| Crystal | Space group | Case | Method | Remark | Energy of formation [eV per atom] |
|---|---|---|---|---|---|
| rhombohedral In2Ga5N7 (indium gallium nitride) | R3m, rhombohedral | - | MACE-MPA-0 (machine-learned potential) | - | -0.3 |
| In2ZrCl6 | P-3m1 | - | SCAN+rVV10 | - | -1.7 |
| C2H6Te6 | P21/c | - | HSE06+D3(BJ) | doubtful: it includes the strain energy of another functional's geometry | 0.5 |
| PdAu2InBi | P3m1 | - | r2SCAN+rVV10 | - | 0.0 |
| hexagonal InGaSe3 (indium gallium selenide) | P63/mmc, hexagonal | - | MACE-MPA-0 (machine-learned potential) | - | -0.4 |
| trigonal Ti5W4 intermetallic | P-3m1, trigonal | - | DFT (PBEsol) | - | 0.0 |
| orthorhombic Pd5ZnAl2 intermetallic | Cmmm, orthorhombic | - | DFT (PBEsol) | - | -0.8 |
| triclinic C22H15Br2O6P | P1, triclinic | - | SevenNet-0+D3(BJ) (machine-learned potential) | - | -0.3 |
| UGa | Cmmm | started as Cmcm | DFT (PBEsol) | - | 0.1 |
| tetragonal In4B2Sb3As3 | P-4m2, tetragonal | - | DFT (PBEsol) | - | 0.2 |
| rhombohedral SnGeSeTe | R-3m, rhombohedral | R-3m configuration, 38% heteroatomic pairs | PET-MAD-S 1.6 (machine-learned potential) | - | -0.2 |
| cubic VMnFeMg intermetallic | P-43m, cubic | - | DFT (PBEsol) | doubtful | 0.1 |
| Mn3GeSn2 | P6/mmm | spins ferromagnetic | DFT-LDA | doubtful: it includes the strain energy of another functional's geometry | 0.1 |
| trigonal TiSn2NbSe8 (titanium tin niobium selenide) | P3m1, trigonal | - | HSE06+D3(BJ) | - | -0.7 |
| RhGa2 | P4/mmm | - | MACE-MPA-0 (machine-learned potential) | - | -0.5 |
| Y2Sn3Si2 | C2/m | - | HSE06 hybrid DFT | - | -0.4 |